Calculated properties

With MACE-MPA-0 (machine-learned potential), we obtain for the Cu-Ag compound Cu2Ag7 [P-31m, No. 162] (pressurized to 6 GPa) a volume per atom of 16 Å³/atom.